Calculated properties

## H transfer from H₂O* to Me-amd* to form HMe-amd* and OH* on Ni(111), HMe-amd: N,N'-dimethylacetamidine, Me-amd: N,N'-dimethylacetamidinate
rev-vdW-DF2 results
remark: this method missed its lab check
activation barrier with respect to the separately adsorbed reactants: 0.22 eV

## surface reaction CH₃CH₂OH(ads) + Cl(ads) → CH₃CH₂O(ads) + HCl(ads) on Co(0001)
RPBE//rev-vdW-DF2 results
activation barrier with respect to the separately adsorbed reactants: 1.21 eV

## surface step MoI₄* + SiI₃* → MoI₃* + SiI₄* on the silicon-terminated (110) face of Mo₅Si₃
optB88-vdW//rev-vdW-DF2 results
remark: the same calculation in rev-vdW-DF2 missed its lab check; close to its periodic image, so may depend on the cell's size; the saddle is only one stage's, and another may be higher; DFT didn't follow the whole path
activation barrier with respect to the separately adsorbed reactants: 1.77 eV

## surface reaction CCHCHCHCCC(ads) + O(ads) → CCCHCHCCC(ads) + OH(ads) on Mo(110)
RPBE//rev-vdW-DF2 results
remark: the barrier may be far too high, as the path may not begin at the reactant's lowest pose
activation barrier with respect to the separately adsorbed reactants: 1.97 eV

## surface reaction NH₂(ads) + O(ads) → NH(ads) + OH(ads) on Rh(211)
optB88-vdW//rev-vdW-DF2 results
remark: the same calculation in rev-vdW-DF2 missed its lab check
activation barrier with respect to the separately adsorbed reactants: 1.15 eV

## reaction HF* + O* → OH* + F* on Si-terminated tetragonal WSi₂(112)
rev-vdW-DF2 results
remark: this method missed its lab check; the surface itself rearranges; a lower minimum lies just before the saddle; the saddle is mainly another motion than the bond's breaking; the top lies below the separated reactants or products
activation barrier with respect to the separately adsorbed reactants: -0.21 eV

## the reaction CH2C(C)CC(CH)CH2* + O* → CH2C(C)CC(CH)CH* + OH* on Ru(10-15)
rev-vdW-DF2 results
remark: this method missed its lab check
activation barrier with respect to the separately adsorbed reactants: 1.78 eV

## the reaction Al(CH3CH(CH2)CH3)2* + ScI3* → Al(CH3CH(CH2)CH3)2I* + ScI2* on Al/Sc-terminated Al3Sc(111)
r2SCAN+rVV10//rev-vdW-DF2 results
remark: the same calculation in rev-vdW-DF2 missed its lab check; close to its periodic image, so may depend on the cell's size
activation barrier with respect to the separately adsorbed reactants: 1.46 eV

## cyclo[C(CHCH₃)CHCHCHCH]* + O* → cyclo[C(CHCH₂)CHCHCHCH]* + OH* on Ir(111)
rev-vdW-DF2 results
remark: this method missed its lab check; a lower path, on which other bonds change too, may exist
activation barrier with respect to the separately adsorbed reactants: 1.58 eV

## surface reaction CHCHCHCHCHO(ads) + O(ads) → CHCHCHCCHO(ads) + OH(ads) on Cu(111)
RPBE//rev-vdW-DF2 results
activation barrier with respect to the separately adsorbed reactants: 0.75 eV

## reaction Mo(N(CH3)2)2* + H* → Mo(N(CH3)2)* + HN(CH3)2* on Si-terminated tetragonal MoSi2(112)
rev-vdW-DF2 results
remark: this method missed its lab check
activation barrier with respect to the separately adsorbed reactants: 1.70 eV

## RhSi(011) surface process H₂O* + I* → HI* + OH* (terminating layer Si, MnP-type crystal, axis order b < a < c)
rev-vdW-DF2 results
remark: this method missed its lab check; a lower minimum lies just before the saddle; the saddle is mainly another motion than the bond's breaking
activation barrier with respect to the separately adsorbed reactants: 0.48 eV